DFT (PBE) gives the (100) MnP-type CrP surface (Pnma) (8.0 Å thick film) (remark: doubtful) a mean nearest-neighbour distance of 2.321 Å, a film thickness t from the outermost nuclear positions of 7.201 Å and a minimum nearest-neighbour distance of 2.300 Å.

DFT (PBE) gives the (10-10) surface of breithauptite (NiSb) (P63/mmc) (10.3 Å film) a mean nearest-neighbour distance of 2.556 Å, a film thickness t from the outermost nuclear positions of 8.883 Å and a minimum nearest-neighbour distance of 2.507 Å.

DFT (PBE) gives the (11-20) AgAl surface (R-3m) (7.4 Å thick film) a mean nearest-neighbour distance of 2.758 Å, a film thickness t from the outermost nuclear positions of 5.960 Å and a minimum nearest-neighbour distance of 2.705 Å.

DFT (PBE) predicts that the (11-20) surface of InGaZnO4 (R3m) (5.0 Å film) has a mean nearest-neighbour distance of 1.955 Å, a film thickness t from the outermost nuclear positions of 3.601 Å and a minimum nearest-neighbour distance of 1.856 Å.

DFT (PBE) predicts that the (11-20) AgBiS<sub>2</sub> surface (R-3m) (8.1 Å thick film) has a mean nearest-neighbour distance of 2.478 Å, a film thickness t from the outermost nuclear positions of 6.715 Å and a minimum nearest-neighbour distance of 2.361 Å.

PBE+D3(BJ) gives a nanosheet of ZrTiN<sub>2</sub>I<sub>2</sub> (Pmm2) (thickness 1 layer) a mean nearest-neighbour distance of 2.339 Å, an out-of-plane distance between the outermost atoms of 6.068 Å, a unit cell dimension a of 3.628 Å and a b-axis length of 4.015 Å.

DFT (PBEsol) predicts that the (11-20) surface of rhombohedral LaAlO3 (R-3c) (8.0 Å film) has a mean nearest-neighbour distance of 1.959 Å, a film thickness t from the outermost nuclear positions of 7.334 Å and a minimum nearest-neighbour distance of 1.821 Å.

DFT (PBEsol) gives the (110) surface of CuSe (F-43m) (3.8 Å film) a mean nearest-neighbour distance of 2.263 Å, a film thickness t from the outermost nuclear positions of 2.285 Å and a minimum nearest-neighbour distance of 2.263 Å.

DFT (PBE) gives the (11-20) ordered Mg<sub>0.5</sub>Zn<sub>0.5</sub>O surface (P-6m2) (3.5 Å thick film) a mean nearest-neighbour distance of 1.947 Å, a film thickness t from the outermost nuclear positions of 2.119 Å and a minimum nearest-neighbour distance of 1.934 Å.

PBE+D3(BJ) gives a nanosheet of rhombohedral WS<sub>2</sub> (4L) a mean nearest-neighbour distance of 2.408 Å, an out-of-plane distance between the outermost atoms of 21.33 Å and an average interlayer spacing of 6.058 Å.

DFT (PBE) predicts that the (0001) A-Gd<sub>2</sub>O<sub>3</sub> surface (11.9 Å thick film) has a mean nearest-neighbour distance of 2.327 Å, a film thickness t from the outermost nuclear positions of 10.24 Å and a minimum nearest-neighbour distance of 2.252 Å.

DFT (PBEsol) predicts that a (100) film of PdNiGe2 (about 9 Å thick (on the ordered crystal's own axes), with Ir for the outermost Ni) has a mean nearest-neighbour distance of 2.416 Å, an out-of-plane distance between the outermost atoms of 7.171 Å and a first-neighbor distance from a substitutional site to the film's host atoms of 2.379 Å.

DFT (PBE) predicts that the (001) surface of alpha-cristobalite SiO2 (P41212) (8.8 Å film) has a mean nearest-neighbour distance of 1.607 Å, a film thickness t from the outermost nuclear positions of 8.114 Å and a minimum nearest-neighbour distance of 1.533 Å.

DFT (PBEsol) predicts that the (11-20) surface of MgCdSTe (R3m) (8.6 Å film) has a mean nearest-neighbour distance of 2.509 Å, a film thickness t from the outermost nuclear positions of 7.426 Å and a minimum nearest-neighbour distance of 2.378 Å.

DFT (PBE) predicts that the (001) AuGa surface (Pnma) (12.9 Å thick film) has a mean nearest-neighbour distance of 2.651 Å, a film thickness t from the outermost nuclear positions of 11.70 Å and a minimum nearest-neighbour distance of 2.617 Å.

DFT (PBEsol) gives the (11-20) ScHgGaO<sub>4</sub> surface (R3m) (6.7 Å thick film) a mean nearest-neighbour distance of 1.964 Å, a film thickness t from the outermost nuclear positions of 6.543 Å and a minimum nearest-neighbour distance of 1.832 Å.

PBE+D3(BJ) gives a sheet of Sn2S3Se (Cm) (2 layers) a mean nearest-neighbour distance of 2.606 Å, an out-of-plane distance between the outermost atoms of 9.066 Å and an average interlayer spacing of 5.845 Å.

DFT (PBEsol) predicts that the (001) surface of ZrB12 (Fm-3m) (11.1 Å film) has a mean nearest-neighbour distance of 1.744 Å, a film thickness t from the outermost nuclear positions of 9.719 Å and a minimum nearest-neighbour distance of 1.639 Å.

DFT (PBEsol) predicts that the (11-20) PdGa<sub>2</sub>Al<sub>2</sub>Ge surface (R3m) (8.6 Å thick film) has a mean nearest-neighbour distance of 2.528 Å, a film thickness t from the outermost nuclear positions of 7.133 Å and a minimum nearest-neighbour distance of 2.484 Å.

DFT (PBEsol) gives the (10-10) surface of VMoN2 (P-3m1) (7.2 Å film) a mean nearest-neighbour distance of 2.015 Å, a film thickness t from the outermost nuclear positions of 6.058 Å and a minimum nearest-neighbour distance of 1.957 Å.

DFT (PBEsol) gives the (110) half-Heusler LiZnN surface (6.9 Å thick film) a mean nearest-neighbour distance of 1.982 Å, a film thickness t from the outermost nuclear positions of 7.114 Å and a minimum nearest-neighbour distance of 1.942 Å.

DFT-LDA predicts that the (11-20) ordered PbSe<sub>0.5</sub>Te<sub>0.5</sub> surface (R-3m) (4.4 Å thick film) has a mean nearest-neighbour distance of 2.838 Å, a film thickness t from the outermost nuclear positions of 2.238 Å and a minimum nearest-neighbour distance of 2.789 Å.

DFT (PBEsol) gives the (110) Y<sub>2</sub>Sc<sub>2</sub>InN<sub>5</sub> surface (I4mm) (9.4 Å thick film) a mean nearest-neighbour distance of 2.225 Å, a film thickness t from the outermost nuclear positions of 7.149 Å and a minimum nearest-neighbour distance of 2.128 Å.

DFT (PBEsol) gives the (110) zinc-blende GaSb surface (F-43m) (10.8 Å thick film) a mean nearest-neighbour distance of 2.634 Å, a film thickness t from the outermost nuclear positions of 9.165 Å and a minimum nearest-neighbour distance of 2.616 Å.